Computed values

Formula & Space group & System & Theory & Remark & Result \\
\hline
CuMg30SnO32 & P4/mmm & - & r2SCAN & - & E_above_hull 75 meV per atom; cohesive energy per atom 5.13 eV/atom; mass density 3.87 g/cm³; SOC-corrected formation energy -2.800 eV/atom \\
rhombohedral ThOsH₆ & No. 166 & - & r2SCAN & - & magnitude of C_Q(Os) 52.1 MHz; frequency of the uppermost Os NQR line 26.0 MHz \\
trigonal Fe₇ZnAl₄ & No. 164 & - & r2SCAN & - & Fe 3d partial density of states at the Fermi level per eV per Fe atom 0.53; Zn 3d partial density of states at the Fermi level per eV per Zn atom 0.018; Al 3p partial density of states at the Fermi level per eV per Al atom 0.23 \\
cubic Bi₄Si₃O₁₂(100) with a tetragonal HfSiS(001) overlayer & - & - & r2SCAN+rVV10 with HSE06 band edges & this method failed a lab check: a barrier's change between two metals on one substrate & electron Schottky barrier 1.84 eV \\
triclinic C₂H₃KN₈O₂ & No. 2 & conduction-band electrons & r2SCAN with spin–orbit coupling & - & 300 K Seebeck coefficient when doped to 1e+21 carriers per cubic centimeter -77 uV/K \\
LaPtAl4 & Cmcm & - & r2SCAN & - & principal EFG component V_zz at the Pt site -5.39 ×10²¹ V/m²; EFG asymmetry parameter η at the Pt site 0.99 \\
monoclinic La₂PtGe & No. 11 & - & r2SCAN & - & principal EFG component V_zz at the Pt site 39.1 ×10²¹ V/m²; EFG asymmetry parameter η at the Pt site 0.19 \\
tetragonal SrCa₂SbN & No. 123 & - & HSE06 with spin–orbit coupling & - & Seebeck coefficient S of the undoped material at 600 K -55 uV/K \\